Relaxed structures from a DFT study of C on Si's site near the interface of Al2O3 on 4H-SiC(0001)

They can include metastable forms and reference structures, such as a clean host or a free molecule. Learned potentials proposed many of the starting structures, and made any amorphous part.

A periodic cell (Al50C76H4O81Si74, charge -1, net moment 1 μB), relaxed in HSE06:
285
Lattice="11.0974 0 0 -0.4268 11.0892 0 0.2194 0.2714 24.2736" pbc="T T T"
C 8.172 0.802 0.131
C 10.33 3.087 0.224
C 7.311 3.754 0.217
C 4.275 4.451 0.18
C 6.481 6.668 0.244
C 0.43 8.215 0.217
C 5.578 9.637 0.202
C 0.044 0.093 0.312
C 5.168 1.524 0.326
C 3.427 7.531 0.303
C 8.669 8.917 0.272
C 2.582 10.486 0.3
C 2.216 2.339 0.397
C 1.288 5.244 0.373
C 9.456 5.983 0.435
Si 6.48 0.278 0.829
Si 8.609 2.527 0.804
Si 4.733 6.2 0.789
Si 6.885 8.415 0.828
Si 0.458 1.844 0.9
Si 5.6 3.279 0.855
Si 7.726 5.454 0.921
Si 1.699 7.023 0.884
Si 3.919 9.225 0.942
Si 0.866 9.905 0.907
Si 8.982 10.685 0.89
Si 3.498 1.073 1.021
Si 2.634 4.063 1.016
Si 9.906 7.705 1.004
Si 10.705 4.746 1.064
C 6.474 0.33 2.729
C 8.613 2.531 2.71
C 5.592 3.285 2.737
C 4.73 6.233 2.716
C 6.895 8.46 2.749
C 0.495 1.803 2.789
C 7.728 5.479 2.799
C 1.749 6.978 2.785
C 3.895 9.229 2.816
C 0.904 9.93 2.793
C 8.993 10.669 2.794
C 3.491 1.051 2.868
C 2.616 4.03 2.857
C 10.72 4.75 2.89
C 9.874 7.713 2.854
Si 1.767 0.56 3.434
Si 9.862 1.312 3.405
Si 6.902 2.071 3.406
Si 3.923 2.796 3.447
Si 8.993 4.237 3.446
Si 6.013 4.998 3.403
Si 3.045 5.765 3.425
Si 8.149 7.215 3.423
Si 5.176 7.95 3.381
Si 2.186 8.703 3.428
Si 10.28 9.45 3.434
Si 7.263 10.204 3.446
Si 0.91 3.515 3.468
Si 0.059 6.487 3.47
Si 4.404 10.93 3.482
C 6.931 2.199 5.199
C 1.805 0.548 5.315
C 9.875 1.312 5.297
C 3.918 2.786 5.321
C 0.918 3.512 5.338
C 9.039 4.279 5.324
C 6.006 5.033 5.293
C 3.038 5.745 5.315
C 0.063 6.491 5.342
C 8.149 7.228 5.308
C 5.158 7.94 5.283
C 2.182 8.7 5.316
C 10.251 9.461 5.314
C 7.133 10.233 5.392
C 4.511 10.894 5.407
Si 3.549 1.043 5.932
Si 0.494 1.778 5.931
Si 8.55 2.541 5.89
Si 5.66 3.267 5.883
Si 2.63 4.006 5.934
Si 10.73 4.755 5.943
Si 7.726 5.49 5.915
Si 4.745 6.233 5.929
Si 1.766 6.972 5.948
Si 9.855 7.72 5.929
Si 6.846 8.442 5.939
Si 3.91 9.176 5.942
Si 0.893 9.926 5.933
Si 8.936 10.698 5.926
C 5.919 10.95 6.091
C 6.428 0.21 7.615
C 3.469 1.035 7.805
C 0.486 1.769 7.814
C 8.572 2.511 7.792
C 5.621 3.26 7.786
C 2.619 3.996 7.819
C 10.722 4.731 7.826
C 7.738 5.479 7.802
C 4.746 6.213 7.821
C 1.758 6.943 7.832
C 9.864 7.703 7.806
C 6.868 8.408 7.82
C 3.877 9.152 7.831
C 0.904 9.9 7.815
C 9.002 10.652 7.8
Si 5.204 1.507 8.342
Si 8.107 0.772 8.355
Si 2.199 2.268 8.433
Si 10.278 2.99 8.415
Si 7.317 3.762 8.43
Si 4.337 4.476 8.423
Si 9.439 5.979 8.435
Si 0.472 8.172 8.446
Si 8.57 8.922 8.43
Si 5.59 9.634 8.44
Si 2.61 10.403 8.442
Si 10.717 11.129 8.421
Si 1.332 5.215 8.454
Si 6.46 6.688 8.455
Si 3.462 7.433 8.459
C 5.193 1.522 10.24
C 8.095 0.763 10.277
C 2.2 2.269 10.345
C 10.269 2.973 10.3
C 4.332 4.469 10.322
C 9.458 5.993 10.31
C 6.466 6.684 10.343
C 0.482 8.155 10.343
C 8.568 8.925 10.308
C 2.607 10.414 10.349
C 10.722 11.108 10.305
C 7.329 3.788 10.354
C 1.329 5.194 10.361
C 3.454 7.426 10.357
C 5.581 9.635 10.358
Si 3.5 1.057 10.924
Si 0.473 1.752 10.882
Si 8.548 2.48 10.859
Si 5.631 3.242 10.879
Si 2.63 3.991 10.93
Si 10.687 4.711 10.925
Si 4.763 6.198 10.937
Si 9.855 7.715 10.948
Si 3.873 9.153 10.945
Si 0.902 9.877 10.938
Si 8.985 10.649 10.871
Si 6.4 0.276 10.952
Si 7.79 5.526 11.024
Si 1.75 6.908 10.961
Si 6.871 8.405 10.987
H 0.494 1.708 12.359
H 4.727 6.165 12.429
O 8.434 2.402 12.53
O 10.58 4.646 12.51
O 9.059 10.735 12.51
O 6.175 0.34 12.588
O 3.648 1.161 12.606
O 5.623 3.172 12.559
O 2.788 4.013 12.616
O 1.83 6.867 12.628
O 9.745 7.895 12.605
O 6.912 8.268 12.588
O 3.741 9.252 12.602
O 0.881 9.684 12.586
O 8.016 5.69 12.659
Al 4.043 2.914 13.52
Al 8.117 7.416 13.542
Al 4.24 10.834 13.452
Al 9.356 4.104 13.64
Al 9.548 1.046 13.713
Al 6.91 2.345 13.718
Al 2.018 8.493 13.651
Al 10.15 9.44 13.662
Al 2.551 5.417 13.914
O 10.311 2.613 14.126
O 10.449 11.114 14.394
O 7.95 1.021 14.588
O 5.136 1.955 14.619
O 7.739 3.763 14.562
O 8.697 8.897 14.606
O 2.716 10.139 14.587
O 3.937 4.392 14.714
O 2.875 7.08 14.717
O 0.478 8.802 14.763
O 1.994 1.639 14.881
O 1.267 4.533 14.947
Al 1.062 11.013 14.858
Al 0.692 2.781 15.044
O 9.77 5.208 15.045
O 5.138 10.48 15.132
O 7.637 6.81 15.232
Al 7.961 5.125 15.707
Al 6.678 11.186 15.771
Al 0.144 5.475 15.966
Al 3.807 9.621 16.053
Al 4.734 1.372 16.225
Al 8.15 8.38 16.21
Al 4.434 4.383 16.402
Al 2.829 7.162 16.472
O 10.952 2.391 16.637
O 0.959 6.893 16.594
Al 0.366 8.622 16.586
O 0.568 10.666 16.62
O 6.221 4.366 16.75
O 4.518 8.013 16.824
O 2.296 8.881 16.835
O 6.392 1.385 16.884
O 7.359 10.014 16.888
O 3.459 11.123 17.017
O 4.038 2.765 17.124
O 9.702 8.464 17.149
O 8.883 5.066 17.31
O 3.243 5.53 17.253
Al 0.229 0.941 17.559
O 0.346 4.707 17.63
Al 6.842 2.945 17.697
O 7.286 7.449 17.706
Al 10.037 3.57 17.753
Al 1.913 10.432 17.852
O 8.525 2.633 18.092
Al 5.624 7.788 18.199
O 1.837 1.083 18.383
Al 1.879 5.162 18.413
Al 8.632 6.474 18.355
O 9.647 11.234 18.537
Al 3.271 2.1 18.569
O 0.578 9.068 18.634
Al 7.128 10.315 18.678
O 5.548 9.485 18.892
Al 9.895 9.065 18.98
O 10.629 2.626 19.243
O 2.369 3.544 19.197
O 2.713 9.972 19.33
Al 9.146 1.463 19.404
O 6.155 3.469 19.363
O 9.813 7.236 19.414
O 7.37 0.814 19.541
O 4.596 1.188 19.484
O 5.356 6.471 19.518
O 8.191 9.307 19.615
O 1.697 6.43 19.677
Al 4.31 10.468 19.684
O 8.127 5.515 19.762
Al 1.776 8.43 19.854
Al 6.471 5.126 19.955
Al 1.007 2.84 20.13
Al 5.905 2.065 20.467
O 3.354 8.118 20.651
Al 9.429 6.299 20.928
O 10.197 9.703 20.971
O 1.512 1.374 21.07
Al 4.43 6.896 21.072
O 9.61 1.158 21.205
O 0.687 4.187 21.202
Al 1.513 5.82 21.431
Al 8.507 9.195 21.424
O 4.5 10.323 21.448
Al 11.146 0.265 21.517
O 1.361 9.126 21.533
O 4.414 2.562 21.614
O 3.428 5.472 21.606
O 11.029 6.863 21.726
O 8.276 7.404 21.71
O 7.205 2.349 21.789
O 6.451 5.158 21.787
O 5.727 7.881 21.865
O 9.255 4.708 22.014
O 7.253 10.366 21.974
Al 3.017 9.34 22.075
Al 2.985 1.449 22.156
Al 8.254 0.947 22.398
Al 7.664 3.968 22.531
Al -0.014 8.544 22.545
Al 5.739 9.599 22.517
Al 3.94 4.074 22.64
Al 6.887 6.796 22.591
Al 10.848 4.234 22.751
O 9.343 9.142 23.142
O 2.758 10.973 23.069
O 0.351 0.331 23.169
O 2.621 2.818 23.212
O 1.236 5.285 23.228
O 3.544 8.082 23.166
H 5.354 1.778 23.508
H 9.724 6.304 23.621

A periodic cell (Al100C151H8O162Si149), relaxed in HSE06:
570
Lattice="10.6706 11.0892 0 -11.5242 11.0892 0 0.2194 0.2714 24.2736" pbc="T T T"
C -3.358 11.878 0.129
C 7.74 11.88 0.129
C -0.779 3.075 0.231
C -3.793 3.742 0.222
C -4.621 6.655 0.24
C 0.425 8.202 0.212
C -5.523 9.621 0.192
C 5.575 9.62 0.19
C -1.213 14.164 0.239
C -4.221 14.826 0.226
C -7.247 15.516 0.195
C 3.846 15.523 0.188
C -5.048 17.737 0.232
C 0 19.292 0.213
C 0.048 0.083 0.294
C -7.676 7.517 0.3
C 3.421 7.509 0.287
C -2.432 8.906 0.266
C -8.517 10.475 0.288
C 2.576 10.473 0.281
C -0.386 11.173 0.303
C -6.36 12.6 0.326
C 4.737 12.602 0.327
C -2.856 19.995 0.259
C 2.21 2.327 0.388
C 1.283 5.228 0.373
C -1.646 5.972 0.435
C 1.777 13.42 0.379
C 0.853 16.32 0.376
C -2.074 17.062 0.435
Si -2.499 2.515 0.8
Si -6.367 6.189 0.782
Si 4.731 6.182 0.779
Si -4.214 8.403 0.812
Si 6.884 8.394 0.8
Si -5.05 11.348 0.804
Si 6.048 11.348 0.812
Si -2.934 13.599 0.81
Si 0.453 1.832 0.891
Si -3.375 5.446 0.914
Si 1.693 7.009 0.873
Si -7.183 9.212 0.928
Si 3.91 9.203 0.912
Si -10.231 9.893 0.892
Si 0.861 9.893 0.892
Si -2.115 10.674 0.876
Si 8.992 10.674 0.862
Si 0.021 12.922 0.893
Si -5.921 14.346 0.866
Si 5.172 14.354 0.854
Si -3.802 16.53 0.912
Si 1.267 18.101 0.878
Si 2.628 4.048 1.012
Si -1.193 7.694 0.995
Si -8.036 12.151 1.007
Si 3.053 12.155 0.993
Si 2.199 15.139 1.009
Si -1.62 18.784 0.994
Si -0.399 4.734 1.061
Si -0.829 15.824 1.065
C -2.502 2.518 2.731
C -6.369 6.223 2.716
C 4.731 6.214 2.715
C -4.201 8.449 2.739
C 6.899 8.432 2.719
C -5.062 11.381 2.707
C 6.036 11.38 2.731
C -2.944 13.597 2.749
C 0.491 1.796 2.786
C -3.372 5.473 2.798
C 1.742 6.962 2.779
C -1.225 7.703 2.848
C -7.205 9.215 2.806
C 3.881 9.198 2.785
C -10.187 9.921 2.781
C 0.9 9.92 2.784
C -2.099 10.663 2.78
C 9.017 10.663 2.76
C 3.038 12.142 2.835
C 0.055 12.887 2.786
C -5.92 14.339 2.777
C 5.17 14.355 2.758
C -3.799 16.553 2.795
C 1.317 18.056 2.785
C -1.65 18.791 2.848
C 2.612 4.019 2.857
C -0.385 4.737 2.89
C -8.043 12.136 2.855
C 2.183 15.111 2.854
C -0.817 15.824 2.895
Si -1.23 1.298 3.397
Si -2.108 4.234 3.437
Si -5.086 4.994 3.394
Si 3.04 5.754 3.42
Si -2.947 7.211 3.413
Si -5.918 7.946 3.372
Si 5.179 7.939 3.362
Si -8.91 8.694 3.419
Si 2.175 8.686 3.415
Si -0.817 9.439 3.424
Si -3.82 10.187 3.417
Si 7.311 10.156 3.38
Si 4.338 10.904 3.418
Si -9.763 11.639 3.425
Si 1.32 11.642 3.423
Si -1.663 12.387 3.406
Si -4.648 13.07 3.404
Si 6.461 13.112 3.369
Si -7.616 13.873 3.448
Si 3.48 13.874 3.439
Si -2.542 15.311 3.438
Si -5.509 16.07 3.395
Si 2.613 16.846 3.421
Si -3.371 18.286 3.41
Si -1.228 20.526 3.421
Si 0.906 3.506 3.466
Si 0.052 6.475 3.464
Si -6.716 10.919 3.453
Si 0.476 14.595 3.466
Si -0.373 17.564 3.466
C -1.218 1.299 5.296
C 0.909 3.508 5.339
C -2.098 4.255 5.321
C -5.082 4.997 5.29
C 3.039 5.739 5.311
C 0.048 6.474 5.338
C -2.958 7.248 5.301
C -5.925 7.943 5.276
C 5.173 7.933 5.271
C -8.884 8.709 5.308
C 2.171 8.687 5.306
C -0.843 9.449 5.307
C 7.31 10.156 5.28
C 4.324 10.899 5.303
C -9.727 11.634 5.31
C 1.326 11.642 5.309
C -1.655 12.389 5.3
C 6.457 13.115 5.277
C -7.629 13.868 5.325
C 3.473 13.864 5.32
C 0.481 14.595 5.339
C -2.546 15.301 5.32
C -5.499 16.043 5.29
C 2.614 16.83 5.311
C -0.372 17.558 5.34
C -3.37 18.289 5.301
C -1.221 20.526 5.307
C -3.944 10.306 5.354
C -6.569 10.963 5.371
C -4.695 12.912 5.35
Si 0.498 1.777 5.938
Si 2.617 4.011 5.941
Si -0.383 4.743 5.946
Si -3.379 5.505 5.924
Si -6.35 6.23 5.926
Si 4.751 6.208 5.924
Si 1.757 6.963 5.946
Si -1.243 7.717 5.928
Si 6.875 8.435 5.917
Si -4.25 8.49 5.924
Si -7.156 9.207 5.928
Si 3.891 9.171 5.921
Si -10.18 9.918 5.933
Si 0.886 9.921 5.931
Si -2.14 10.688 5.925
Si 9.013 10.662 5.919
C -5.071 11.391 5.917
Si 6.032 11.389 5.914
Si -8.001 12.134 5.932
Si 3.039 12.132 5.926
Si 0.049 12.87 5.939
Si -2.976 13.562 5.934
Si 8.155 13.614 5.927
Si -5.91 14.302 5.927
Si 5.186 14.358 5.92
Si 2.19 15.1 5.939
Si -0.817 15.818 5.945
Si -3.802 16.562 5.924
Si 1.345 18.061 5.946
Si -1.661 18.797 5.928
C -5.074 11.393 7.579
C 0.486 1.778 7.819
C 2.616 4.007 7.822
C -0.38 4.74 7.826
C -3.363 5.496 7.803
C 4.75 6.224 7.811
C 1.759 6.953 7.828
C -1.233 7.711 7.802
C -4.226 8.442 7.8
C 6.871 8.439 7.804
C -7.206 9.179 7.812
C 3.889 9.176 7.815
C 0.906 9.908 7.812
C -2.089 10.664 7.799
C 9.009 10.663 7.803
C 6.021 11.388 7.798
C -8.057 12.137 7.804
C 3.039 12.136 7.807
C 0.056 12.869 7.819
C -2.95 13.611 7.811
C 8.148 13.612 7.814
C -5.911 14.362 7.804
C 5.188 14.362 7.806
C 2.191 15.096 7.823
C -0.808 15.827 7.824
C -3.788 16.578 7.803
C 4.322 17.317 7.812
C 1.335 18.045 7.827
C -1.659 18.8 7.804
C 0.485 20.997 7.814
Si -0.811 3.005 8.433
Si -1.658 5.993 8.442
Si -4.64 6.718 8.448
Si 0.473 8.182 8.448
Si -2.521 8.938 8.428
Si 8.577 8.936 8.435
Si -5.494 9.689 8.399
Si -8.484 10.418 8.444
Si 2.61 10.416 8.448
Si -0.376 11.137 8.429
Si -3.402 11.877 8.378
Si 7.715 11.883 8.437
Si -6.33 12.619 8.366
Si 4.752 12.633 8.422
Si -9.326 13.369 8.442
Si 1.767 13.369 8.446
Si -1.24 14.093 8.431
Si -4.209 14.869 8.448
Si -7.195 15.586 8.434
Si 3.903 15.59 8.438
Si -2.085 17.08 8.441
Si 3.041 18.546 8.45
Si 0.048 19.272 8.449
Si -0.798 22.224 8.433
Si 1.33 5.228 8.46
Si 3.466 7.452 8.451
Si 5.596 9.665 8.455
Si 6.889 14.874 8.453
Si 0.904 16.318 8.456
Si -5.064 17.801 8.451
C -0.824 2.989 10.311
C -1.641 6.008 10.312
C -4.634 6.715 10.328
C 3.456 7.446 10.347
C 0.483 8.168 10.34
C -2.524 8.943 10.301
C 8.571 8.943 10.312
C -5.506 9.678 10.317
C -8.489 10.43 10.344
C -0.371 11.122 10.309
C -3.421 11.871 10.286
C 7.691 11.877 10.333
C -6.332 12.633 10.25
C 4.751 12.647 10.292
C -9.321 13.373 10.349
C -1.254 14.078 10.308
C -7.193 15.578 10.326
C 3.905 15.584 10.331
C -2.067 17.096 10.311
C -5.059 17.797 10.334
C 3.031 18.542 10.344
C 0.056 19.258 10.341
C -0.795 22.21 10.315
C 1.327 5.208 10.365
C 5.585 9.659 10.36
C 2.609 10.43 10.352
C 1.772 13.375 10.354
C -4.197 14.893 10.36
C 6.899 14.896 10.368
C 0.902 16.3 10.362
Si 0.479 1.765 10.894
Si 2.629 4.007 10.939
Si -0.413 4.729 10.937
Si 4.765 6.221 10.936
Si -7.211 9.18 10.931
Si 0.905 9.887 10.945
Si -2.106 10.663 10.88
Si 8.998 10.66 10.9
Si -8.024 12.158 10.933
Si 0.046 12.855 10.893
Si -2.973 13.588 10.873
Si 8.13 13.598 10.894
Si -5.895 14.352 10.893
Si 5.2 14.362 10.914
Si 2.202 15.099 10.942
Si -0.838 15.818 10.935
Si 4.338 17.319 10.936
Si 0.483 20.975 10.947
Si -3.315 5.558 11.027
Si 1.752 6.925 10.962
Si -1.242 7.731 10.951
Si -4.224 8.437 10.97
Si 6.873 8.425 10.991
Si 3.876 9.17 10.95
Si -5.117 11.389 10.954
Si 5.976 11.388 10.974
Si 3.064 12.161 10.954
Si -3.738 16.638 11.027
Si 1.328 18.018 10.96
Si -1.668 18.818 10.954
H 0.506 1.721 12.369
H 4.733 6.192 12.427
H 0.07 12.808 12.367
H 4.31 17.292 12.426
O -0.537 4.66 12.518
O -2.034 10.747 12.514
O 9.074 10.736 12.534
O -3.088 13.507 12.536
O -0.954 15.751 12.516
O 2.789 4.022 12.62
O 1.834 6.88 12.624
O -1.358 7.912 12.603
O -4.194 8.314 12.57
O 6.909 8.29 12.588
O -7.314 9.276 12.582
O 3.753 9.263 12.602
O 0.887 9.688 12.589
O -5.337 11.448 12.586
O 5.748 11.439 12.604
O -7.873 12.256 12.61
O 3.211 12.255 12.632
O 8.016 13.532 12.558
O -5.904 14.274 12.566
O 5.195 14.287 12.587
O 2.362 15.113 12.623
O 1.409 17.971 12.623
O -1.779 18.993 12.607
O 0.467 20.774 12.59
O -3.119 5.742 12.652
O -3.528 16.808 12.654
Al -3.001 7.442 13.536
Al -6.84 10.836 13.452
Al 4.242 10.834 13.468
Al -7.483 14.004 13.532
Al 3.61 14.006 13.545
Al -3.416 18.516 13.547
Al -1.725 4.077 13.667
Al 2.01 8.491 13.664
Al -0.944 9.441 13.674
Al -1.969 12.134 13.727
Al 9.136 12.126 13.746
Al -4.613 13.44 13.726
Al 6.483 13.452 13.746
Al -2.158 15.186 13.659
Al 1.575 19.574 13.668
Al -1.37 20.524 13.682
Al 2.558 5.416 13.928
Al 2.126 16.503 13.931
O -0.761 2.602 14.136
O -1.201 13.701 14.128
O -0.636 11.116 14.396
O 10.468 11.109 14.41
O -3.35 3.774 14.578
O -2.41 8.915 14.604
O -8.378 10.124 14.58
O 2.716 10.135 14.592
O -3.569 12.115 14.592
O 7.53 12.117 14.599
O -6.381 13.045 14.619
O 4.718 13.052 14.633
O -3.782 14.858 14.563
O -2.832 19.991 14.611
O 3.941 4.392 14.719
O 2.873 7.079 14.72
O 3.507 15.482 14.727
O 2.443 18.166 14.72
O 0.473 8.79 14.766
O 0.046 19.871 14.769
Al -10.016 11.021 14.867
Al 1.073 11.026 14.867
O -9.505 12.733 14.886
O 1.58 12.739 14.887
O 1.273 4.534 14.954
O 0.838 15.626 14.953
Al 0.713 2.781 15.061
O -1.319 5.202 15.054
O -5.954 10.48 15.127
O 5.139 10.483 15.139
Al 0.271 13.874 15.055
O -1.754 16.297 15.054
O -3.456 6.822 15.229
O -3.89 17.903 15.234
Al -3.126 5.141 15.712
Al -3.568 16.218 15.713
Al -4.414 11.186 15.773
Al 6.681 11.186 15.778
Al 0.151 5.475 15.976
Al -7.283 9.616 16.05
Al -0.283 16.566 15.976
Al 3.811 9.62 16.061
Al -2.946 8.385 16.211
Al -6.786 12.461 16.226
Al 4.312 12.462 16.237
Al -3.375 19.468 16.217
Al -7.085 15.473 16.408
Al 4.011 15.474 16.415
Al 2.834 7.162 16.477
Al 2.407 18.249 16.478
O -0.135 2.387 16.642
O 0.967 6.891 16.605
Al 0.37 8.62 16.592
O -10.519 10.664 16.622
O 0.572 10.667 16.621
O -0.573 13.477 16.639
O 0.539 17.977 16.61
Al -0.057 19.706 16.597
O -5.298 15.456 16.75
O -6.574 8.008 16.818
O 4.521 8.011 16.825
O -8.795 8.878 16.836
O 2.3 8.881 16.841
O 5.795 15.459 16.758
O -3.736 10.015 16.892
O 7.361 10.014 16.893
O -5.129 12.471 16.885
O 5.971 12.473 16.892
O -7.632 11.118 17.012
O 3.463 11.122 17.024
O -1.394 8.462 17.147
O -7.479 13.854 17.126
O 3.615 13.855 17.132
O -1.821 19.549 17.15
O -2.212 5.067 17.316
O 3.249 5.53 17.257
O -2.645 16.15 17.316
O 2.819 16.62 17.261
Al 0.235 0.936 17.564
O 0.35 4.703 17.634
Al -0.198 12.029 17.563
O -0.083 15.791 17.634
O -3.808 7.449 17.707
Al -4.679 14.032 17.693
Al 6.422 14.037 17.695
O -4.238 18.535 17.711
Al -1.057 3.567 17.754
Al -1.49 14.655 17.753
Al -9.176 10.431 17.851
Al 1.913 10.435 17.855
O -2.999 13.713 18.09
O 8.103 13.718 18.091
Al -5.471 7.782 18.195
Al 5.624 7.783 18.201
Al 1.883 5.16 18.415
Al -2.463 6.476 18.359
O -9.679 12.172 18.383
O 1.41 12.175 18.384
Al 1.45 16.25 18.414
Al -2.892 17.56 18.36
O -1.446 11.226 18.543
O 9.654 11.228 18.542
O 0.578 9.063 18.63
Al -8.248 13.19 18.57
Al 2.844 13.191 18.574
O 0.152 20.148 18.63
Al -3.971 10.311 18.68
Al 7.126 10.312 18.681
O -5.549 9.478 18.891
O 5.547 9.481 18.892
Al -1.202 9.066 18.974
Al -1.628 20.151 18.975
O -0.466 2.621 19.243
O 2.375 3.544 19.2
O -0.898 13.709 19.242
O 1.942 14.634 19.203
O -8.386 9.968 19.333
O 2.703 9.978 19.34
O -1.285 7.239 19.419
Al -2.378 12.547 19.402
Al 8.723 12.549 19.401
O -5.366 14.549 19.36
O 5.735 14.55 19.364
O -1.713 18.323 19.419
O -5.741 6.461 19.514
O 5.357 6.46 19.518
O -4.157 11.898 19.549
O 6.944 11.9 19.549
O -6.927 12.271 19.483
O 4.168 12.274 19.486
O -2.905 9.307 19.617
O 8.192 9.305 19.614
O 1.698 6.423 19.684
Al -6.787 10.462 19.678
Al 4.307 10.464 19.678
O 1.267 17.513 19.684
O -2.969 5.514 19.767
Al 1.778 8.419 19.845
O -3.396 16.6 19.769
Al 1.35 19.509 19.848
Al -4.625 5.118 19.95
Al -5.053 16.204 19.951
Al 1.011 2.834 20.123
Al 0.578 13.924 20.125
Al -5.61 13.139 20.457
Al 5.487 13.141 20.459
O -7.74 8.112 20.644
O 3.366 8.116 20.63
Al -1.671 6.294 20.927
Al -2.097 17.382 20.927
O -0.895 9.694 20.979
O -1.321 20.784 20.97
Al -6.67 6.883 21.06
Al 4.426 6.886 21.065
O -10.006 12.456 21.058
O 1.084 12.456 21.061
O 0.684 4.175 21.204
O -1.914 12.241 21.204
O 9.188 12.242 21.206
O 0.251 15.264 21.207
Al 1.507 5.808 21.431
Al -2.588 9.189 21.419
Al 8.512 9.189 21.415
O -6.596 10.316 21.442
O 4.502 10.318 21.443
Al 1.078 16.897 21.431
O 1.365 9.097 21.529
Al -0.377 11.35 21.51
Al 10.726 11.348 21.504
O 0.937 20.201 21.53
O 3.426 5.466 21.617
O -7.105 13.641 21.615
O 3.991 13.643 21.617
O 2.995 16.556 21.615
O -0.075 6.845 21.733
O -2.82 7.4 21.717
O -0.499 17.939 21.731
O -3.246 18.489 21.716
O -4.651 5.148 21.788
O -4.322 13.428 21.794
O 6.776 13.43 21.794
O -5.079 16.234 21.789
O -5.376 7.869 21.863
O 5.725 7.872 21.861
O -1.85 4.697 22.02
O -3.842 10.356 21.976
O 7.259 10.357 21.974
O -2.28 15.788 22.025
Al -8.076 9.329 22.062
Al 3.022 9.326 22.055
Al -8.539 12.53 22.145
Al 2.555 12.533 22.141
Al -3.271 12.028 22.387
Al 7.828 12.03 22.385
Al -3.44 3.958 22.527
Al -0.017 8.531 22.531
Al -5.358 9.587 22.502
Al 5.743 9.59 22.498
Al -3.868 15.045 22.531
Al -0.44 19.623 22.532
Al -4.214 6.786 22.582
Al -7.578 15.15 22.635
Al 3.514 15.153 22.632
Al -4.64 17.873 22.577
Al -0.258 4.218 22.746
Al -0.688 15.307 22.752
O -1.752 9.142 23.141
O -8.331 10.965 23.063
O 2.753 10.963 23.054
O -2.172 20.234 23.135
O 2.62 2.81 23.207
O 1.226 5.264 23.233
O -7.557 8.076 23.167
O 3.535 8.06 23.151
O -11.14 11.435 23.155
O -0.064 11.436 23.163
O 2.182 13.905 23.198
O 0.793 16.357 23.236
H -6.176 12.875 23.507
H 4.931 12.868 23.507
H -1.376 6.29 23.62
H -1.801 17.379 23.621
